DFT results

We ran DFT-r2SCAN on C replacing O, with added H, close to the interface of the a-SiO<sub>2</sub>/a-InGaZnO<sub>4</sub> heterostructure, model no. 2 (at a depth of 6.6 Å in amorphous InGaZnO<sub>4</sub> from interface 1) (remark: one site in one model; includes a wider rearrangement of the stack; not checked against measurements) and found that its binding energy (positive if bound) relative to a free H atom (charge +2 before and after) is 2.70 eV and its binding energy (positive if bound) relative to a free H atom (charge +1 before and after) is 3.11 eV. When an H-decorated N vacancy near the interface of Al<sub>0.25</sub>Ga<sub>0.75</sub>N grown pseudomorphically on GaN(0001) (1.0 Å into the Al0.25Ga0.75N from interface 1, the Ga face, (0001), of GaN against Al0.25Ga0.75N) is calculated with DFT-r2SCAN (remark: one site in one model; not checked against measurements), the binding energy (positive if bound) relative to a free H atom (charge +1 before and after) is 1.34 eV, the binding energy (positive if bound) relative to a free H atom (charge 0 before and after) is 2.24 eV and the binding energy (positive if bound) relative to a free H atom (Fermi level at the CBM of GaN) is 2.13 eV. When V_O+H near the interface of the Hf<sub>0.5</sub>Zr<sub>0.5</sub>O<sub>2</sub>/SiO<sub>2</sub>/Si(001) stack (0.1 Å into amorphous Hf<sub>0.5</sub>Zr<sub>0.5</sub>O<sub>2</sub> from interface 2, the first SiO<sub>2</sub>/Hf<sub>0.5</sub>Zr<sub>0.5</sub>O<sub>2</sub> interface) is calculated with DFT-r2SCAN (remark: one site in one model; the defect moves or rebonds away from this site; includes a wider rearrangement of the stack; not checked against measurements), the binding energy (positive if bound) relative to a free H atom (charge +1 before and after) is 2.44 eV. When N on Si's site with added H near the interface of SiO2 on Si0.75Ge0.25(001) strained to Si (Si<sub>0.75</sub>Ge<sub>0.25</sub> side of interface 1, d = 8.1 Å) is calculated with DFT-HSE06 (remark: one site in one model; the passivant doesn't stay bonded at the defect; not checked against measurements), the binding energy (positive if bound) relative to a free H atom (charge 0 before and after) is 2.74 eV, the binding energy (positive if bound) relative to a free H atom (Fermi level at the VBM of Si0.75Ge0.25) is 2.60 eV, the binding energy (positive if bound) relative to a free H atom (Fermi level at mid-gap of Si0.75Ge0.25) is 2.74 eV and the binding energy (positive if bound) relative to a free H atom (Fermi level at the CBM of Si0.75Ge0.25) is 2.35 eV.